Crystal  Case  Method  Remark  Highest overall climb for the wall to pass the defect (easier direction) [eV]  Highest overall climb for the wall to pass the defect (harder direction) [eV]
Al in place of Hf paired with a vacancy of O at the 180° domain wall on (010) in polar orthorhombic (Pca21) HfO2  with the tetragonal pattern kept and the polar layers in register, charge +1, defect at (0, 0, 0) and (-0.25, -0.25, 0.25) of the non-polar parent's cell, 3-fold O site, one defect per 53 Å² of wall, wall moving with oxygen staying in its cation tetrahedron  r2SCAN+rVV10  not checked against measurements; the wall slides freely from some places; uncorrected for its images' field, which can attract the wall  1.511  1.567